amorphous silicon oxycarbide with 9% C and no H (modelled as Si42C10O64), one Kr atom, at one cell's lowest site, centred 3.57 Å from the nearest atom of the undisturbed glass, closest contact Kr to O 3.57 Å / r2SCAN+rVV10 (remark: not checked against measurements; the glass is a bond-switching model) / solution energy (from the free gas, negative if bound) -0.32 eV / zero-point correction to the solution energy 0.01 eV
amorphous organosilica (SiCOH) with a quarter of its siloxane linkages replaced by Si-CH2-Si (represented by Si32C16O48H32), one triplet O2 molecule, deepest energy well in a single cell, centered 2.62 Å from the closest atom of the undisturbed matrix, with a closest contact of 2.57 Å between O and H / r2SCAN on r2SCAN+rVV10 geometries (remark: not checked against measurements; the glass is a bond-switching model; the search can miss sites where the gas takes an electron or reacts) / solution energy (from the free gas, negative if bound) -0.09 eV
ZrN (zirconium nitride) (Fm-3m), Ni-on-Zr substitution (Ni_Zr), chemical potentials bounded by the elemental phases or spontaneous vacancy formation, competing compounds not considered / r²SCAN (remark: not checked against measurements) / solution energy (Zr-rich, Ni from bulk Ni) 3.30 eV / solution energy (N-rich, Ni from bulk Ni) 1.08 eV
a-SiO2 with a low mass density, one NH3 molecule, deepest energy well in a single cell, centered 2.16 Å from the closest atom of the undisturbed matrix, with a closest contact of 1.90 Å between N and Si / r2SCAN on r2SCAN+rVV10 geometries (remark: not checked against measurements; the glass is a bond-switching model) / solution energy (from the free gas, negative if bound) -0.55 eV
Al3Sc (scandium trialuminide) (Pm-3m), Co-on-Al substitution (Co_Al) / PBEsol on r2SCAN geometries (remark: not checked against measurements) / solution energy (against bulk Co and bulk Al) 0.11 eV
NiAl (nickel monoaluminide) (Pm-3m), hydrogen trapped by the aluminum vacancy, H neighbors: 2 Ni + 2 Al, one Ni relocated (Ni site → Al site), incl. vacancy formation energy, μ(H) from H2(g), μ(Al) from elemental Al / RPBE on rescaled r2SCAN geometries (remark: not checked against measurements) / solution energy (without zero-point energy) 2.27 eV / solution energy (with zero-point energy from r2SCAN) 2.35 eV
MoC (molybdenum monocarbide) (P-6m2), Al-on-C substitution (Al_C), chemical potentials bounded by the elemental phases or spontaneous vacancy formation, competing compounds not considered / r²SCAN (remark: not checked against measurements) / solution energy (Mo-rich, Al from bulk Al) 5.08 eV / solution energy (C-rich, Al from bulk Al) 5.50 eV
Os (osmium) (P6_3/mmc), bound vacancy–oxygen pair, O coordinated by 3 Os, vacancy formation energy included, O referenced to gas-phase O2 / RPBE on rescaled r2SCAN geometries (remark: not checked against measurements) / solution energy (without zero-point energy) 2.57 eV / solution energy (with zero-point energy from r2SCAN) 2.62 eV
cesium interstitial in amorphous Al2O3, total charge +1, EF halfway between the band edges, sample mean over cells with the metal at each cell's lowest-energy site / r²SCAN (remark: not checked against measurements; a learned potential made the glass; the glass settled further in some cells) / solution energy (against bulk Cs) -0.28 eV / solution energy (against a free Cs atom) -0.96 eV
interstitial Cu in organosilicate glass (SiCOH) with a methyl-to-Si ratio of 1, total charge +2, EF halfway between the band edges, sample mean over cells with the metal at each cell's lowest-energy site / r²SCAN (remark: not checked against measurements; the glass is a bond-switching model) / solution energy (against bulk Cu) 5.75 eV / solution energy (against a free Cu atom) 1.86 eV
OsAl (Pm-3m), F trapped at a vacancy of Al, F next to 2 Al, one Os atom moved from its own site to a site of Al, including the vacancy's formation, F taken from F2 gas, removed Al referred to the pure element / RPBE on rescaled r2SCAN geometries (remark: not checked against measurements) / solution energy (without zero-point energy) 1.27 eV / solution energy (with zero-point energy from r2SCAN) 1.27 eV
W (tungsten) (Im-3m), S interstitial (S_i), lowest-energy site, S coordinated by 6 W, relative to gas-phase S2 / r2SCAN+rVV10 on rescaled r2SCAN geometries (remark: not checked against measurements) / solution energy (without zero-point energy) 5.40 eV / solution energy (with zero-point energy from r2SCAN) 5.46 eV
manganese interstitial in amorphous SiO2, total charge +2, EF halfway between the band edges, sample mean over cells with the metal at each cell's lowest-energy site / DD-PBE0 on r2SCAN geometries (remark: not checked against measurements; a learned potential made the glass) / solution energy (against a free Mn atom) -2.14 eV
NiSi (nickel monosilicide) (Pnma), Ru-on-Si substitution (Ru_Si) / PBEsol on r2SCAN geometries (remark: not checked against measurements) / solution energy (against bulk Ru and bulk Si) 2.69 eV
lithium interstitial in amorphous LaAlO3, total charge +1, EF halfway between the band edges, sample mean over cells with the metal at each cell's lowest-energy site / DD-PBE0 on r2SCAN geometries (remark: not checked against measurements; a learned potential made the glass) / solution energy (against a free Li atom) -3.61 eV
Ni2Si (dinickel silicide) (Pnma), O interstitial (O_i), energetically preferred site, O with 2 Si and 4 Ni neighbors, H2O as the O source, H2 released / r2SCAN+rVV10 on rescaled r2SCAN geometries (remark: not checked against measurements) / solution energy (without zero-point energy) 2.47 eV / solution energy (with zero-point energy from r2SCAN) 2.24 eV
an extra Cu atom in amorphous La2Hf2O7, charge +1, Fermi level at mid-gap, mean over cells' lowest sites / DD-PBE0 on r2SCAN geometries (remark: not checked against measurements; a learned potential made the glass) / solution energy (against a free Cu atom) -2.43 eV
Ta4N3 (I4/mmm), interstitial Ru, an ordered alloy / PBEsol on r2SCAN geometries (remark: not checked against measurements) / solution energy (against bulk Ru) 5.93 eV
amorphous Si3N4, one H2 molecule, at one cell's lowest site, centred 2.47 Å from the nearest atom of the undisturbed glass, closest contact H to Si 2.44 Å / PBE0-D3(BJ) on r2SCAN+rVV10 geometries (remark: not checked against measurements; a learned potential made the glass; for the intact gas, which may also react with the glass) / solution energy (from the free gas, negative if bound) -0.09 eV
MoSi2 (molybdenum disilicide) (I4/mmm), Al-on-Mo substitution (Al_Mo) / optB86b-vdW on r2SCAN geometries (remark: not checked against measurements; may not be converged with the cell's size) / solution energy (against bulk Al and bulk Mo) 3.46 eV
single Mo impurity atom in glassy SiO2 with 1 OH group to 6 Si, total charge +2, EF halfway between the band edges, sample mean over cells with the metal at each cell's lowest-energy site / r²SCAN (remark: not checked against measurements; the glass is a bond-switching model; the glass settled further in some cells) / solution energy (against bulk Mo) 4.17 eV / solution energy (against a free Mo atom) -1.45 eV
TiN (Fm-3m), Mn on N's site / optB86b-vdW on r2SCAN geometries (remark: not checked against measurements) / solution energy (against bulk Mn and N2) 7.54 eV
CoAl (cobalt aluminide) (Pm-3m), chlorine trapped by the aluminum vacancy, Cl neighbouring 8 Co and 1 Al, vacancy creation included, Cl from HCl precursor giving off H2, Al removed to its elemental phase / r²SCAN (remark: not checked against measurements; run without spin, though r2SCAN would give the crystal moments) / solution energy (without zero-point energy) 6.43 eV / solution energy (with zero-point energy) 6.42 eV
IrO2 (P42/mnm), Ru on O's site / PBEsol on r2SCAN geometries (remark: not checked against measurements) / solution energy (against bulk Ru and O2) 6.80 eV
aluminum interstitial in amorphous Ga2O3, total charge +3, EF halfway between the band edges, sample mean over cells with the metal at each cell's lowest-energy site / PBEsol on r2SCAN geometries (remark: not checked against measurements; a learned potential made the glass) / solution energy (against bulk Al) -6.01 eV / solution energy (against a free Al atom) -9.81 eV
ruthenium interstitial in amorphous Nb2O5, total charge +3, EF halfway between the band edges, sample mean over cells with the metal at each cell's lowest-energy site / r²SCAN (remark: not checked against measurements; a learned potential made the glass; the glass settled further in some cells) / solution energy (against bulk Ru) -0.30 eV / solution energy (against a free Ru atom) -6.58 eV
ruthenium interstitial in amorphous Ta40W35Si25, relaxed from the largest voids, site-averaged / RPBE on r2SCAN geometries (remark: not checked against measurements; a learned potential made the glass; the glass settled further at some sites) / solution energy (against bulk Ru) -0.02 eV
aluminum interstitial in amorphous Ti42Si8N50, relaxed from the largest voids, site-averaged / r²SCAN (remark: not checked against measurements; a learned potential made the glass) / solution energy (against bulk Al) -0.35 eV
Ru2Al3 (I4/mmm), N interstitial (N_i), lowest-energy site, N coordinated by 2 Al and 4 Ru, relative to gas-phase N2 / PBEsol on rescaled r2SCAN geometries (remark: not checked against measurements) / solution energy (without zero-point energy) 0.24 eV / solution energy (with zero-point energy from r2SCAN) 0.27 eV
borophosphosilicate glass (Si28B6P4O75, B:P:Si = 3:2:14), one CO2 molecule, deepest energy well in a single cell, centered 2.95 Å from the closest atom of the undisturbed matrix, with a closest contact of 2.94 Å between C and O / r2SCAN on r2SCAN+rVV10 geometries (remark: not checked against measurements; the glass is a bond-switching model) / solution energy (from the free gas, negative if bound) -0.15 eV
TaN (tantalum nitride) (P-6m2), Mo interstitial (Mo_i) / r²SCAN (remark: not checked against measurements; a lower, disordered structure isn't counted) / solution energy (against bulk Mo) 13.78 eV
yttrium interstitial in amorphous Ta36Si14N50, relaxed from the largest voids, site-averaged / RPBE on r2SCAN geometries (remark: not checked against measurements; a learned potential made the glass; the glass settled further at some sites) / solution energy (against bulk Y) -1.72 eV